{"compound": "Mg4In5Ga", "space_group": "P-1", "system": "point defect V_In⁰ (next to 1 Ga, 4 In and 7 Mg), vs. pure elements, 30 atoms/cell", "method": "HSE", "remark": "doubtful: it includes the strain energy of another functional's geometry", "defect formation enthalpy ΔHf [eV]": 0.59}
{"compound": "FeCo2Ga4", "space_group": "I4/mmm", "system": "neutral Co vacancy, 28-atom cell, from the pure elements", "method": "PET-OMat-S (machine-learned potential)", "defect formation enthalpy ΔHf [eV]": 0.10}
{"compound": "Sr3La3ScSe8", "space_group": "R-3m", "system": "neutral Sr vacancy, 30-atom cell, from the pure elements", "method": "GGA-PBEsol", "defect formation enthalpy ΔHf [eV]": 2.58}
{"compound": "Ca3LaZn8", "space_group": "P3", "system": "point defect V_Zn⁰ (site 1 of 4), vs. pure elements, 36 atoms/cell", "method": "HSE", "remark": "doubtful: it includes the strain energy of another functional's geometry", "defect formation enthalpy ΔHf [eV]": 1.53}
{"compound": "Ba2MgAl2As4", "space_group": "C2/m", "system": "point defect O_i⁰, vs. pure elements, 36 atoms/cell", "method": "DFT-LDA", "remark": "doubtful: it includes the strain energy of another functional's geometry", "defect formation enthalpy ΔHf [eV]": -3.18}
{"compound": "Sc4AgZnGa2", "space_group": "R-3m", "system": "point defect V_Sc⁰ (8-fold site), vs. pure elements, 32 atoms/cell", "method": "HSE", "remark": "doubtful: it includes the strain energy of another functional's geometry", "defect formation enthalpy ΔHf [eV]": 1.91}
{"compound": "MgBe2P2", "space_group": "P-3m1", "system": "neutral Be vacancy, 45-atom cell, from the pure elements", "method": "SCAN", "defect formation enthalpy ΔHf [eV]": 2.18}
{"compound": "Sc5CuZn4", "space_group": "P4/mmm", "system": "point defect V_Sc⁰ (site 1 of 3), vs. pure elements, 40 atoms/cell", "method": "PET-OMAD-S (machine-learned potential)", "defect formation enthalpy ΔHf [eV]": 2.01}